We ran GGA-PBE on Sn₂PbGe₈Si₃ [#8] and found that its energy of mixing from Sn3Ge8Si3 and Pb3Ge8Si3 in the Cm structure is 0.452 meV/atom.